First-principles data

PrFe4As12 (Im-3) was studied in r²SCAN (remark: metallic, and in good metals electrons carry most of the heat), where its bulk-to-shear modulus ratio equals 1.30, its longitudinal sound velocity equals 5.84 km s⁻¹, its sound velocity v$_{T}$ (shear mode) equals 3.60 km s⁻¹, its Debye sound velocity v$_{D}$ equals 3.98 km s⁻¹, its T$_{D}$ equals 462 K and its lower limit of lattice thermal conductivity equals 1.1 W/m-K. In experiments on it, the Debye temperature is 356 K (filled skutterudite, single crystal, calorimetric).

RbGaSnTe3 (Cmcm) was studied in r2SCAN+rVV10, where its CIE L* equals 65, its CIELAB red-green coordinate a* equals 2, its yellowness (b*) equals -2 and its CIELAB chroma C* equals 3.

Within r²SCAN, Ca2LaYS4 (P2/m) is found to have a compression modulus of 74 GPa.

Within r2SCAN+U, Na6PuO6 (R-3, No. 148) is found to have a d$_{NN}$(Pu–O) of 2.09 Å and a d$_{NN}$(Na–O) of 2.29 Å.

Within r²SCAN, LiSiS$_{2}$ (No. 10) is found to have an electron effective mass along b of 0.16 m_0, an electron effective mass at 6° from the a axis of 1.3 m_0 and an electron effective mass along a direction 6° from the reciprocal axis c* of 3.4 m_0.

Within r2SCAN+rVV10, Pu$_{2}$LiCl$_{8}$ (No. 12) is found to have a J$_{s}$ of 0.39 T and a Fermi-level spin polarization of 100 %.

Within r²SCAN, Pd$_{3}$Mg$_{2}$P (No. 166) is found to have a CIE L* of 80, a CIELAB red-green coordinate a* of 1, a yellowness (b*) of 6 and a CIELAB chroma C* of 7.

Within r2SCAN+rVV10, PdRb$_{4}$P$_{2}$S$_{8}$ (No. 2) is found to have an energy above the hull (EAH) of 0.0 meV/atom, a cohesive energy (E$_{coh}$) of 3.64 eV atom⁻¹ and a calculated density of 3.11 g cm⁻³.